Calculated properties

CHNHC(ads) → CHNC(ads) + H(ads) on the Ru(101̄1) surface
functional: harmonic transition-state theory on optB88-vdW//rev-vdW-DF2
remark: the same calculation in rev-vdW-DF2 missed its lab check on barriers
log10(k_1/s⁻¹), forward step, T = 200 °C: 3.2
log10(k_1/s⁻¹), forward step, T = 300 °C: 5.0
log10(k_1/s⁻¹), forward step, T = 400 °C: 6.3
log10(k_rev/s⁻¹) at 300 °C, per site at unit coverages: 2.8